Within PET-OMat-S (machine-learned potential), W4AgRhAl6 (P-3m1) is found to have a volume of 15.0 Å³/atom.